ScCoZn (space group P31m), Ir substituting for Co (next to 6 Sc and 3 Zn), 1 in 9 | PET-OMat-S (machine-learned potential) | ΔE_sub -1.14 eV
MgNaSb (space group P4/nmm), Ca at the Mg position (Ca_Mg), 1/16 substitution | DFT (LDA) (remark: doubtful: it includes the strain energy of another functional's geometry) | ΔE_sub -0.52 eV
In2Ge2O7 (space group Fd-3m), Rh substituting for In, 1 in 8 | PET-OMat-S+D3(BJ) (machine-learned potential) | ΔE_sub 4.09 eV
TiRu2IrCo4 (space group C2/m), Fe substituting for Co (site 1 of 3), 1 in 16 | DFT-PBEsol | ΔE_sub 0.06 eV
V2Se (space group P4/nmm), Te at the Se position (Te_Se), 1/8 substitution | TM (remark: doubtful: it includes the strain energy of another functional's geometry) | ΔE_sub 0.93 eV
kesterite-type CZTSe, B at the Sn position (B_Sn), 1/4 substitution | PET-OMAD-S (machine-learned potential) | ΔE_sub 1.15 eV
wollastonite-type calcium metagermanate, Cu at the Ge position (Cu_Ge) (site 2 of 3), 1/6 substitution | r²SCAN+rVV10 | ΔE_sub 6.33 eV
Bi3Se4 (space group R-3m), Al substituting for Bi (site 2 of 2), 1 in 12 | vdW-DF2 (remark: doubtful: it includes the strain energy of another functional's geometry) | ΔE_sub -0.35 eV
niobium (Nb) (space group P6_3/mmc), substitutional Mo (Mo_Nb) (16-fold site), 1/36 substitution | r²SCAN+rVV10+SOC (remark: doubtful: it includes the strain energy of another functional's geometry) | ΔE_sub 0.86 eV
AgFr2AsBr6 (space group Fm-3m), Cs at the Fr position (Cs_Fr), 1/8 substitution | MS-PBEl (remark: doubtful: it includes the strain energy of another functional's geometry) | ΔE_sub -0.14 eV
ordered CdS0.5Te0.5 (space group P3m1), Sb at the S position (Sb_S) (site 2 of 3), 1/9 substitution | DFT (r2SCAN) | ΔE_sub 2.17 eV
Pt7MgSb2P2 (space group C2/m), Sn at the Sb position (Sn_Sb), 1/8 substitution | DFT-PBEsol | ΔE_sub -0.01 eV